FeHC$_5$O$_4$ (space group C2/m); r²SCAN+U and HSE06; optical permittivity ε$_{opt}$: 3.52; ionic dielectric constant: 2.97; refractive index: 1.88; optical anisotropy Δn: 0.434; R (below E$_g$): 0.093; electronic polarisability: 12.4 Å³ per formula unit
AgNi$_2$RuO$_6$ (space group R3); HSE06 hybrid DFT; optical permittivity ε$_{opt}$: 17.7; refractive index: 4.21; optical anisotropy Δn: 0.037; R (below E$_g$): 0.380; electronic polarisability: 21.6 Å³ per formula unit
Zn2InPN4 (space group Pmn21); r2SCAN meta-GGA (remark: signs depend on the cell's orientation); piezoelectric strain constant d15: -4.7 pC/N; piezoelectric strain constant d24: -6.6 pC/N; piezoelectric strain constant d31: -2.4 pC/N; piezoelectric strain constant d32: -2.0 pC/N; piezoelectric strain constant d33: 3.9 pC/N
Y$_4$Ga$_6$Al$_7$ (space group Im$\bar{3}$m); r2SCAN meta-GGA; superconducting pairing gap: 0.063 meV; superconducting London penetration depth: 55 nm; coherence length ξ: 1500 nm; electronic specific heat coefficient γ including electron-phonon enhancement: 19 mJ/(K² mol of formula units); density of states at the Fermi level for both spins: 0.34 per eV per atom; free-carrier plasma frequency: 4.3 eV
CuIn2S4 (space group I-4), at 300 K; r2SCAN meta-GGA; cubic anharmonicity of the forces at classical thermal amplitudes as a percentage of the harmonic term: 23; four-phonon share of heat-carrying phonon scattering in per cent: 13; off-diagonal contribution to lattice thermal conductivity in percent: 2
scheelite SrWO4 (space group I41/a); r2SCAN meta-GGA; mean coefficient of linear thermal expansion at 100 K: 7.5 ×10⁻⁶ K⁻¹; mean coefficient of linear thermal expansion at 200 K: 10.7 ×10⁻⁶ K⁻¹; mean coefficient of linear thermal expansion at 300 K: 11.8 ×10⁻⁶ K⁻¹; mean coefficient of linear thermal expansion at 400 K: 12.4 ×10⁻⁶ K⁻¹; mean coefficient of linear thermal expansion at 500 K: 12.7 ×10⁻⁶ K⁻¹; mean coefficient of linear thermal expansion at 700 K: 13.0 ×10⁻⁶ K⁻¹ [expt.: linear thermal expansion coefficient 5.86 10⁻⁶/K (scheelite, in the basal plane, 303 K, X-ray powder diffraction)]
La4FeGa3O12 (space group P-1), at 300 K; r²SCAN+U; cubic anharmonicity of the forces at classical thermal amplitudes as a percentage of the harmonic term: 14; four-phonon share of heat-carrying phonon scattering in per cent: 8; off-diagonal contribution to lattice thermal conductivity in percent: 14
Cr$_3$MoSe$_8$ (space group Pm), calculated at 300 K; r²SCAN+rVV10; cubic anharmonicity of the forces at classical thermal amplitudes as a percentage of the harmonic term: 15; four-phonon share of heat-carrying phonon scattering in per cent: 7; off-diagonal contribution to lattice thermal conductivity in percent: 1